| crystal | system | method | remark | ¹¹⁵In quadrupolar coupling constant C_Q [MHz] |
|---|---|---|---|---|
| a-InGaZnO₄ at a low density of 5.53 g/cm³ | In atom (bonded to 5 O; to 6 O without the defect; 2.58 Å from the defect) at an O vacancy holding one H (charge +1; as H on metal; the missing O was bonded to 2 In, 1 Ga and 1 Zn; nearest metals Ga at 1.7 Å, Zn at 2.0 Å, In at 2.6 Å, In at 2.9 Å and Ga at 3.2 Å) | HSE06 on r2SCAN geometries | such values missed their lab check, which had only other elements; a learned potential made the glass | 182 |